We ran r2SCAN on a (116) slab of tetragonal B6C3Ni6TbY2 (No. 139) (non-spin-polarized) and found that its γ_surf is 1.67 J m⁻². When the (113) surface of Ti3Al7 (P-4m2) is calculated with r2SCAN, the γ_surf is 1.74 J m⁻². When a (100) slab of monoclinic H2K2SSe (No. 6) (alt. termination) is calculated with r²SCAN+rVV10, the γ_surf is 0.20 J m⁻². When a (110) slab of orthorhombic Ni2RuTa (No. 63) (non-spin-polarized) is calculated with PBEsol, the γ_surf is 2.89 J m⁻².